First-principles data

a-SiO2 with a surface OH coverage of 4.1 per nm², HfCl4 adsorbed on a full inhibitor layer of butyl(dimethylamino)dimethylsilane (bound by SiMe2(nBu)(NMe2) + H* → SiC6H15* + C2H7N; 2.1 per nm²), less one molecule per cell,, surface cell area 1.45 nm², p = 10 Pa; transition-state theory on rev-vdW-DF2//r2SCAN+rVV10 (remark: not checked against measurements; one patch of a glass that a learned potential made; the slab has a lower form; with estimated vibrations); log10 of the equilibrium fractional coverage by the intact molecule at 250 °C, ignoring reactions -6.2
antipolar o-HfO2 (Pbca) with Si substituted at 12.5% of the cation sites, zero pressure, one Hf28Si4O64 SQS; r2SCAN+rVV10 (remark: not checked against measurements); minimum pseudocubic lattice parameter 4.974 Å; second-longest pseudocubic lattice parameter 5.050 Å; longest edge of the pseudocubic cell 5.135 Å
asymmetric 21.8° grain boundary (1 -5 3)/(1 -17 5) (Σ21) in CsCl-type NiAl; r2SCAN + Landauer transport (remark: this method missed its lab check on pure metals' clean boundaries; may depend on the cell's size; may not be converged); resistance-area product 0.650 fΩ m²; average electron reflection coefficient, incident from the (1 -5 3) grain 40.8 %; average electron reflection coefficient, incident from the (1 -17 5) grain 38.7 %; conductance per area from the Landauer formula 0.6110 ×10¹⁵ S/m²
wurtzite AlN with Be on 12.5% of the cation sites and Sn on 12.5% of the cation sites, stress-free, one quasi-random Al36Be6Sn6N48 cell; HSE06; longitudinal acoustic velocity along c (open circuit) 9.67 km s⁻¹